DFT results

Ga3Al2N3P2 (Cm) by HSE06 => calculated bandgap energy 1.1 eV
wurtzite-derived BeSiN₂, biaxial ε_∥ = -1%, (010) plane by TASK => calculated bandgap energy 6.6 eV